Ta3Nb2C5 [Cm] (+0.5% uniaxial strain along [001]) was studied in PBEsol, where its volume equals 11.4 Å3/atom.